First-principles data

- HfTaSi4 (C2/m): PBEsol E_f -0.5 eV atom⁻¹
- theta-alumina: LDA E_f -3.4 eV atom⁻¹; vs experimental value: Al2O3 (phase not stated): formation enthalpy = -1676 kJ/mol (298.15 K)
- K3NaAg8S6 (Cm): PET-OMAD-S (machine-learned potential) E_f -0.5 eV atom⁻¹
- orthorhombic PtPd3Ni2Si3 (No. 38): MACE-MPA-0 (machine-learned potential) E_f -0.7 eV atom⁻¹
- GeSi2C2Sn (P3m1): PBE (remark: doubtful: it includes the strain energy of another functional's geometry) E_f 0.5 eV atom⁻¹
- monoclinic Bi4SeS5 (No. 6): revPBE+D3(BJ) (remark: doubtful: it includes the strain energy of another functional's geometry) E_f -0.5 eV atom⁻¹
- monoclinic Si3GeO8 (No. 5): PBE+D3(BJ) (remark: doubtful: it includes the strain energy of another functional's geometry) E_f -2.5 eV atom⁻¹
- In2GaAlSe6 (Cm): PET-OMat-S+D3(BJ) (machine-learned potential) E_f -0.6 eV atom⁻¹
- monoclinic AlGaAs2 (No. 8): r²SCAN (remark: doubtful: it includes the strain energy of another functional's geometry) E_f -0.5 eV atom⁻¹
- SmScIr4 (F-43m): MACE-MPA-0 (machine-learned potential) E_f -0.7 eV atom⁻¹
- tetragonal zinc indium telluride (No. 82): r²SCAN+D3(BJ) (remark: doubtful: it includes the strain energy of another functional's geometry) E_f -0.5 eV atom⁻¹
- hexagonal RbSn3 (No. 194): PBEsol E_f -0.2 eV atom⁻¹
- cuprite-type silver oxide (No. 224): LDA (remark: doubtful) E_f -0.2 eV atom⁻¹; vs experimental value: formation enthalpy = -31.05 kJ/mol (298.15 K)
- Ru2PAs (Pmc21): PBEsol (remark: doubtful: it includes the strain energy of another functional's geometry) E_f -0.4 eV atom⁻¹
- rhombohedral Ti4CrFe2Ni (No. 160): PBE E_f -0.3 eV atom⁻¹
- orthorhombic CrCoCu (No. 44): MACE-MPA-0 (machine-learned potential) (remark: doubtful: it relaxed to a cell whose proportions differ from the given one's by over 8%) E_f 0.2 eV atom⁻¹